Computed values

r2SCAN+rVV10 predicts that the reaction Si-O + NH3 → Si-NH2 + H-O of one molecule with one Si-O bond in densified vitreous SiO$_2$ (single typical site: bond length 1.62 Å, Si under attack with 4 O neighbors, departing O with 2 Si neighbors and a bond angle of 137°) (remark: this method missed its lab check on reaction energies; the glass is a bond-switching model; other bonds change too; the attacked bond doesn't fully break) has a net reaction energy E$_{rxn}$ (reference: molecule in vacuum and empty glass matrix, negative values favorable) of 1.42 eV. r2SCAN+rVV10//rev-vdW-DF2 gives the reaction Si3H8* + Cl* → SiH3SiH2SiH2* + HCl* on Ni/Si-terminated NiSi(010) (axes b < a < c) (remark: not checked against measurements; an adsorbate has partly split) an energy change of the surface reaction, each species adsorbed on its own of 0.59 eV. optB88-vdW//rev-vdW-DF2 gives the reaction Cu(cyclo[CCHCHCHCH])* → Cu* + cyclo[CCHCHCHCH]* on Al/Cu-terminated θ-CuAl2(101) (remark: this method puts whole depositions too far uphill) an energy change of the surface reaction, each species adsorbed on its own of -0.19 eV. PBE0-D3(BJ) on r2SCAN+rVV10 geometries predicts that the reaction B-O + H2S → B-SH + H-O of one molecule with one B-O bond in BPSG dielectric containing three boron and two phosphorus atoms per 14 silicon atoms (represented by Si$_{28}$B$_6$P$_4$O$_{75}$) (one 1.36 Å bond screened for low product energy, nearest neighbours 3 O for the attacked B and 1 B plus 1 Si for the leaving O, whose bond angle is 149°) (remark: the same calculation in r2SCAN+rVV10 missed its lab check on reaction energies; the glass is a bond-switching model; other bonds change too) has a net reaction energy E$_{rxn}$ (reference: molecule in vacuum and empty glass matrix, negative values favorable) of -0.13 eV. optB88-vdW//rev-vdW-DF2 predicts that *CF$_3$C(O)O → *CF$_3$CO + *O over Rh(100) (remark: not checked against measurements) has an energy change of the surface reaction, each species adsorbed on its own of -0.20 eV. RPBE//rev-vdW-DF2 gives SiClF* → SiCl* + F* on the Mo/Si-terminated (110) surface of tetragonal MoSi$_2$ (remark: not checked against measurements) an energy change of the surface reaction, each species adsorbed on its own of 0.21 eV. r2SCAN+rVV10//rev-vdW-DF2 predicts that the bond-breaking step N$_2$H$_4$* → NH$_2$NH* + hydrogen adatom on ruthenium (0001) with a preadsorbed CH$_2$CHCHCH$_2$ density of 2.0 nm⁻² (simulation cell of 1.02 nm² in the surface plane) (remark: not checked against measurements) has an energy change of the surface reaction, each species adsorbed on its own of -0.89 eV. r2SCAN on r2SCAN+rVV10 geometries gives the reaction Si-N + HCl → Si-Cl + H-N of one molecule with one Si-N bond in vitreous Si$_4$O$_5$N$_2$ (averaged over 3 representative bonds) (remark: the same calculation in r2SCAN+rVV10 missed its lab check on reaction energies; a learned potential made the glass; many such bonds gave no path; at some sites the attacked bond doesn't fully break) a net reaction energy E$_{rxn}$ (reference: molecule in vacuum and empty glass matrix, negative values favorable) of 1.18 eV. RPBE//rev-vdW-DF2 gives the reaction CH3CHCH2* → CH2CHCH2* + H* on Al-terminated Ni2Al3(10-11) (remark: not checked against measurements) an energy change of the surface reaction, each species adsorbed on its own of 0.04 eV. r2SCAN+rVV10 predicts that the ligand transfer F* + HBr → Br* + HF, which hands Br to a top Al atom (originally bonded to 5 F) on α-AlF$_3$(01$\bar{1}$2) at its fivefold-coordinated site (lateral cell area of 1.92 nm²) (remark: not checked against measurements; the ligand ends on another atom) has an energy of the separated products relative to the most strongly bound state found of 1.67 eV. rev-vdW-DF2 gives the reaction Al(dmap)(CH3)2* → Al(CH3)2* + dmap* on Al/Cu-terminated η2-CuAl(001) (axes b < c < a) (dmap: 1-dimethylamino-2-propoxide) (remark: this method puts whole depositions too far uphill) an energy change of the surface reaction, each species adsorbed on its own of 0.32 eV. RPBE//r2SCAN+rVV10 predicts that the reaction In(CH3)2* + H* → InCH3* + CH4(g) (elimination from an adsorbed fragment; the group's CH3 leaves with the other site's H) at two bonded surface atoms (Ga-H and N-In(CH3)2) on GaN (10$\bar{1}$0) surface, otherwise clean (1.32 nm² slab cell) (remark: not checked against measurements; the surface rearranged as it relaxed) has a reaction energy to the separated products of -0.18 eV, an E$_{rxn}$, adsorbed final state, no desorption of -0.04 eV and a desorption energy of the gaseous product of -0.14 eV. RPBE//rev-vdW-DF2 predicts that SiH$_2$I$_2$(ads) → SiHI$_2$(ads) + H(ads) on Si-terminated RhSi(011), MnP structure with axes b < a < c, at an I precoverage of 8.2 nm⁻² (simulation cell of 1.58 nm² in the surface plane) (remark: not checked against measurements; the layer rearranges into a higher form than its reference, and a lower one may exist) has an energy change of the surface reaction, each species adsorbed on its own of 2.53 eV. HSE06-D3(BJ)//r2SCAN+rVV10 with a CCSD(T) cluster correction predicts that the reaction N-SiHCl2* + NH2 → N-SiHCl(NH2)* + Cl (ligand's substitution by a radical; following N-H* + SiHCl3 → N-SiHCl2* + HCl; the grafted Si is bonded to one NH of the surface) on β-Si$_3$N$_4$ (0001) surface with NH$_2$ and NH densities of 6.0 and 6.0 nm⁻², respectively (1.50 nm² slab cell) (remark: not checked against measurements) has an E$_{rxn}$ (separated products vs. separated reactants) of 0.04 eV. rev-vdW-DF2 predicts that acac* + CH$_3$CH$_2$OH* → Hacac* + CH$_3$CH$_2$O* on Pt(111) (Hacac: acetylacetone (enol), acac: acetylacetonate) (remark: not checked against measurements) has an energy change of the surface reaction, each species adsorbed on its own of 0.15 eV. RPBE//r2SCAN+rVV10 gives the etch step *HfF5 + *O + HF(g) + H2O(g) → *HfF5-F + *O-H + H2O(g) (HF splitting its H-F bond over HfF5 and O, with H2O as the proton's relay) on a-HfO$_2$ with 6.7 F/nm² (at a site where one Hf atom starts bonded to F at 1.89, F at 2.06, F at 2.09, F at 2.15, F at 2.16, O at 1.96 Å, 1.19 nm² cell) (remark: not checked against measurements; an adsorbed atom ends beneath the surface; one patch of a glass that a learned potential made; one site of one small amorphous model; the surface is metastable, as it has a lower form) a most favorable ΔE$_r$ among the sites examined, with reactants and products both at infinite separation of -0.21 eV.